Calculated properties

We ran r²SCAN on a learned potential's paths on Sr migration by the vacancy mechanism in SrP3 (C2/m) (path: the easiest) and found that its migration barrier is 0.92 eV.